Relaxed structures from a DFT study of the aqueous cleavage of the Si-H bond of Si(GeH3)3-H (a cluster model of SiGe) by F⁻ with NH4⁺; 3 further explicit waters, its parts already together

They can include metastable forms and fragments. Learned potentials proposed many of the starting structures.

The reactants' complex (1 F, 3 Ge, 20 H, 1 N, 3 O and 1 Si atoms, singlet), relaxed in B3LYP-D4 in a continuum of water:
29
pbc="F F F"
Ge 0.302 -1.82 1.035
Si -0.239 -0.062 2.563
Ge -2.315 0.989 2.007
Ge 1.523 1.554 2.528
H -0.352 -0.636 3.933
F 1.259 0.05 -3.094
N -0.206 1.428 -1.425
O 3.327 -0.476 -1.583
O -2.267 -0.545 -1.392
O -0.488 -1.87 -3.014
H 1.427 -2.707 1.611
H -0.92 -2.718 0.747
H 0.791 -1.232 -0.299
H -2.853 1.789 3.214
H -2.139 1.969 0.831
H -3.381 -0.055 1.61
H 2.876 0.919 2.914
H 1.664 2.14 1.106
H 1.244 2.723 3.497
H -0.53 2.325 -1.798
H 0.293 1.597 -0.545
H 0.436 0.939 -2.122
H -1.024 0.804 -1.254
H 2.54 -0.288 -2.162
H 2.947 -0.881 -0.79
H -1.677 -1.123 -1.939
H -2.385 -1.019 -0.555
H 0.226 -1.172 -3.063
H -0.077 -2.62 -2.561

The products' complex (1 F, 3 Ge, 20 H, 1 N, 3 O and 1 Si atoms, singlet), relaxed in B3LYP-D4 in a continuum of water:
29
pbc="F F F"
Ge -1.14 1.08 -2.87
Si -0.421 1.56 -0.629
Ge -1.886 1.07 1.213
Ge 1.776 2.427 -0.196
H 2.492 -1.465 -2.348
F -1.112 3.213 -0.734
N 1.409 -1.021 1.855
O -0.429 -3.16 2.167
O 0.256 -0.189 -0.48
O -1.422 -2.289 -0.234
H -1.551 2.314 -3.713
H -2.366 0.128 -2.873
H -0.044 0.336 -3.679
H -2.41 2.343 1.924
H -3.147 0.293 0.751
H -1.241 0.19 2.313
H 2.834 1.794 -1.138
H 2.246 2.063 1.238
H 1.934 3.964 -0.326
H 1.363 -0.298 2.58
H 0.817 -1.836 2.129
H 1.022 -0.639 0.944
H 2.383 -1.314 1.734
H -0.881 -2.89 1.327
H -1.085 -3.015 2.866
H 2.847 -0.831 -2.12
H 0.894 -0.419 -1.174
H -2.311 -1.91 -0.155
H -0.827 -1.501 -0.37

An intermediate (1 F, 3 Ge, 20 H, 1 N, 3 O and 1 Si atoms, singlet), relaxed in B3LYP-D4 in a continuum of water:
29
pbc="F F F"
Ge 2.742 -0.162 -1.036
Si 0.723 -1.268 -1.697
Ge -1.058 -1.472 -0.109
Ge 1.683 -3.515 -0.939
H 0.582 -1.835 -3.067
F 0.011 0.315 -2.363
N -1.961 1.232 2.533
O 0.698 1.516 1.706
O -2.807 2.66 0.258
O -0.257 2.372 -0.737
H 2.963 -0.342 0.487
H 3.981 -0.791 -1.722
H 2.804 1.361 -1.316
H -0.491 -1.574 1.328
H -2.091 -0.318 -0.101
H -1.86 -2.778 -0.341
H 2.12 -3.697 0.557
H 0.731 -4.745 -1.148
H 2.971 -3.976 -1.708
H 0.457 1.819 0.797
H -2.424 1.737 1.739
H -2.169 1.7 3.421
H -2.295 0.264 2.572
H -0.928 1.244 2.348
H 1.211 0.704 1.572
H -1.931 2.583 -0.192
H -3.427 2.187 -0.317
H 0.174 3.142 -1.137
H -0.152 1.635 -1.39
